{"formula": "Rh(001) on SiO2(0001) (quartz structure)", "xc": "r2SCAN+rVV10", "remark": "this method failed a lab check: a work of adhesion's change between two substrates", "reversible work per unit area to separate the interface into two free surfaces [J/m^2]": 0.38, "work of adhesion (capped at twice the metal surface energy) [J/m^2]": 0.38, "Young's contact angle [deg]": 151}
{"formula": "tetragonal Ba2HfS4(110) covered by rhombohedral Sr2NI(0001)", "xc": "r2SCAN+rVV10", "work per unit area to separate the interface into two free surfaces [J/m^2]": 0.53, "minimum interfacial distance [Å]": 3.00, "interfacial dipole energy [eV]": 0.32}